* Cs3(CN)2Cl (P-3m1): diffusion Monte Carlo on cohesion (with LDA's fixed nodes, against r2SCAN) correction by diffusion Monte Carlo to the cohesive energy 0.07 eV per atom
* orthorhombic Al1 Cu1 P1 Y1 (Pmmn, No. 59): r2SCAN+rVV10 formation energy -1.01 eV/atom
* rhombohedral Mn3 O6 W1 (R$\bar{3}$, No. 148): LDA+U (remark: with a gain too small to trust) twist of the spin spiral, by the generalised Bloch theorem 168 ° per nm
* MgB2C2 (Pnnm): diffusion Monte Carlo on cohesion (with LDA's fixed nodes) cohesive energy by diffusion Monte Carlo 5.95 eV per atom
* monoclinic Al2 Mg1 Se4 (Pm, No. 6): AFQMC on cohesion (with the RPA's size correction) cohesive energy by AFQMC 3.90 eV per atom, share of the cohesive energy that comes from correlation 35 %
* tetragonal Cr2 Ge1 Mn1 (P4/nmm, No. 129): DFT-r2SCAN largest atomic moment 3.98 μB, magnetisation 0.28 T, size of the spin polarisation at Fermi level 12 %
* rhombohedral Al1 Fe8 (R$\bar{3}$, No. 148): DFT-r2SCAN density 7.36 g/cm³, energy above competing phases 1 meV/atom, cohesive energy 4.64 eV/atom, states at Fermi level 0.50 per eV per atom
* monoclinic La1 N5 Sr3 W1 (P2$_1$/c, No. 14): PET-MAD, harmonic, on a structure that the potential relaxed and DFT didn't lowest optical phonon at Γ (negative if imaginary) by a learned potential 22 cm⁻¹, highest phonon at Γ without the LO shift by a learned potential 871 cm⁻¹, lowest phonon among the waves that double the cell (negative if imaginary) by a learned potential -6 cm⁻¹, top of the phonon spectrum by a learned potential 872 cm⁻¹
* orthorhombic F2 N1 P1(100) (Cmc2$_1$, No. 36): r2SCAN+rVV10 ionization potential 7.81 eV
* FeGaB (Cmmm): DFT-r2SCAN magnetic moment 0.00 μB/atom
* cubic Co6 Sc1 Ti1(111) (Fm$\bar{3}$m, No. 225): DFT-r2SCAN surface energy 2.14 J/m2
* tetragonal Cu1 Mg1 O2 (I4$_1$/amd, No. 141): r2SCAN+U largest atomic moment 0.69 μB, magnetisation 0.00 T, lead of parallel spins over the best other order -4 meV per magnetic atom
* AgZn2InSe4 (P3m1): r2SCAN+rVV10 formation energy -0.63 eV/atom
* monoclinic Mo1 N5 Ta2 (C2/m, No. 12): DFT-r2SCAN formation energy -0.87 eV/atom
* hexagonal Mn3 S1 Se2 (P6$_3$/mmc, No. 194): r2SCAN+rVV10 largest atomic moment 4.27 μB, magnetisation 0.00 T, lead of parallel spins over the best other order -205 meV per magnetic atom
* tetragonal Al5 Fe2 (P4/mmm, No. 123): DFT-r2SCAN formation energy -0.12 eV/atom [experiment: Al5 Fe2 (Cmcm): formation enthalpy = -178 kJ/mol (298 K, reaction of elemental powders, possibly incomplete, DSC reaction synthesis)]